Simulation summary

- monoclinic HfO$_{2}$, Sn-on-Hf substitution paired with Li in an interstitial position (Sn$_{\mathrm{Hf}}$–Li$_{\mathrm{i}}$), charge 0, spin 1/2, about C1 symmetry, nucleus: O with 3 Hf at 2.11 to 2.24 Å and 1 Sn at 2.20 Å, 2.2 Å from the atom with the most spin: r²SCAN on HSE06 geometries (remark: this charge is never the stable one; in a test radical the isotropic part was over 25% off the all-electron value) a$_{iso}$(¹⁷O) -66.9 MHz, ¹⁷O dipolar hyperfine coupling T (A∥ = a$_{iso}$ + 2T) -7.52 MHz